| Crystal | Case | Theory | Remark | Result |
|---|---|---|---|---|
| one tungsten atom incorporated on the aluminum sublattice of Al3Sc at 4.9 Å below the Al/Sc-terminated (111) face | - | r²SCAN+rVV10 on rescaled rev-vdW-DF2 geometries | the same calculation in rev-vdW-DF2 missed its lab check on pure metals | substitution energy (W taken from solid W, Al returned to solid Al) 1.58 eV |
| single Ti_Si defect 0.5 Å beneath the Si-terminated t-MoSi2(112) surface | Ti does not stay on-site when relaxed | RPBE on rescaled rev-vdW-DF2 geometries | the same calculation in rev-vdW-DF2 missed its lab check on pure metals | substitution energy (Ti taken from solid Ti, Si returned to solid Si) 0.12 eV; segregation energy (from the like site 4.4 Å deep, negative if this site is favored) -0.50 eV |
| P substituting for one Mo atom 0.7 Å beneath the stepped Mo(321) surface | - | RPBE on rescaled rev-vdW-DF2 geometries | the same calculation in rev-vdW-DF2 missed its lab check on pure metals | substitution energy (P taken from gaseous PH3 minus 3/2 H2, Mo returned to solid Mo) -1.42 eV; segregation energy (from the like site 4.0 Å deep, negative if this site is favored) -1.82 eV |
| H substituting for one Rh atom at a depth of 2.2 Å in Rh(111) | H sits at the side of the vacancy, whose formation is included | BEEF-vdW on rescaled rev-vdW-DF2 geometries | the same calculation in rev-vdW-DF2 missed its lab check on pure metals | substitution energy (H taken from gaseous ½ H2, Rh returned to solid Rh) 1.54 eV; segregation energy (from the like site 4.3 Å deep, negative if this site is favored) -0.44 eV |
| Al3Ti(110) slab with one C atom substituted at the Ti site 4.0 Å below its Al-terminated surface | C does not stay on-site when relaxed | BEEF-vdW on rescaled rev-vdW-DF2 geometries | the same calculation in rev-vdW-DF2 missed its lab check on pure metals | substitution energy (C taken from gaseous CH4 minus 2 H2, Ti returned to solid Ti) 4.45 eV |
| Ge in place of one Ni atom 4.0 Å below the ferromagnetic Ni(111) surface | - | rev-vdW-DF2 | this method missed its lab check on pure metals | substitution energy (Ge taken from solid Ge, Ni returned to ferromagnetic solid Ni) -0.84 eV |
| substitutional As on one Si site 6.1 Å below the Si-terminated CoSi2(111) surface | - | r²SCAN+rVV10 on rescaled rev-vdW-DF2 geometries | the same calculation in rev-vdW-DF2 missed its lab check on pure metals; the thin clean slab is slightly more stable with its upper planes slid | substitution energy (As taken from gaseous AsH3 minus 3/2 H2, Si returned to solid Si) 0.10 eV |
| Al substituting for one Ru atom at a depth of 4.2 Å in Ru(0001) | - | rev-vdW-DF2 | this method missed its lab check on pure metals | substitution energy (Al taken from solid Al, Ru returned to solid Ru) -0.56 eV |
| one Mo dopant at a first-layer Ti lattice site of the Ti(0001) slab | - | BEEF-vdW on rescaled rev-vdW-DF2 geometries | the same calculation in rev-vdW-DF2 missed its lab check on pure metals; magnetic, but relaxed without spin | substitution energy (Mo taken from solid Mo, Ti returned to solid Ti) 0.23 eV |
| Si/Ti-terminated C54-TiSi2(131) with one Si atom 2.8 Å below the surface replaced by Ge | lattice parameters a < b < c | rev-vdW-DF2 | this method missed its lab check on pure metals | substitution energy (Ge taken from solid Ge, Si returned to solid Si) 0.33 eV; segregation energy (from the like site 4.6 Å deep, negative if this site is favored) 0.05 eV |
| B substituting for one W atom at a depth of 2.2 Å in W(110) | B does not stay on-site when relaxed | r²SCAN+rVV10 on rescaled rev-vdW-DF2 geometries | the same calculation in rev-vdW-DF2 missed its lab check on pure metals | substitution energy (B taken from gaseous BH3 minus 3/2 H2, W returned to solid W) 1.79 eV; segregation energy (from the like site 4.4 Å deep, negative if this site is favored) -0.06 eV |
| Ni in place of one Si atom 0.6 Å below the Ni-terminated δ-Ni2Si(100) surface | axes chosen so that b < a < c | RPBE on rescaled rev-vdW-DF2 geometries | the same calculation in rev-vdW-DF2 missed its lab check on pure metals; the clean slab may be magnetic | substitution energy (Ni taken from ferromagnetic solid Ni, Si returned to solid Si) 1.99 eV |
| Si substituting for one Ir atom at a depth of 0.3 Å in Al/Ir-terminated IrAl(110) | - | BEEF-vdW on rescaled rev-vdW-DF2 geometries | the same calculation in rev-vdW-DF2 missed its lab check on pure metals | substitution energy (Si taken from solid Si, Ir returned to solid Ir) 1.04 eV; segregation energy (from the like site 4.4 Å deep, negative if this site is favored) -2.00 eV |
| one W dopant at a first-layer Cu lattice site of the Cu(100) slab | - | BEEF-vdW on rescaled rev-vdW-DF2 geometries | the same calculation in rev-vdW-DF2 missed its lab check on pure metals | substitution energy (W taken from solid W, Cu returned to solid Cu) 3.42 eV; segregation energy (from the like site 5.4 Å deep, negative if this site is favored) 1.30 eV |
| TaSi2(10-12) slab with one Ti atom substituted at the Ta site 3.3 Å below its Si-terminated surface | - | RPBE on rescaled rev-vdW-DF2 geometries | the same calculation in rev-vdW-DF2 missed its lab check on pure metals | substitution energy (Ti taken from solid Ti, Ta returned to solid Ta) -0.25 eV; segregation energy (from the like site 4.2 Å deep, negative if this site is favored) -0.08 eV |
| Si in place of one Zr atom 4.6 Å below the Si-terminated ZrSi2(021) surface | axes c < a < b | r²SCAN+rVV10 on rescaled rev-vdW-DF2 geometries | the same calculation in rev-vdW-DF2 missed its lab check on pure metals; metastable, as a structure with a displaced host atom lies lower | substitution energy (Si taken from solid Si, Zr returned to solid Zr) 5.09 eV |